Calculations on BaCaLuAsO$_6$ (space group P4$_2$/mmc) with PBE+D3(BJ) (remark: doubtful: it includes the strain energy of another functional's geometry) yield an energy relative to the F-43m order of -6.579 meV/atom. Calculations on BaSrScTaO$_6$ (space group P4/nmm) with r2SCAN0 (remark: doubtful: it includes the strain energy of another functional's geometry) yield an energy relative to the F-43m order of -5.467 meV/atom. With optB88-vdW, we obtain for BaSrHfZrO$_6$ (space group P4$_2$/mmc) (remark: doubtful: it includes the strain energy of another functional's geometry) an energy relative to the F-43m order of 0.221 meV/atom. With LAK, we obtain for KSrHfBiO6 (space group P42/mmc) (remark: doubtful: it includes the strain energy of another functional's geometry) an energy relative to the F-43m order of 17.78 meV/atom.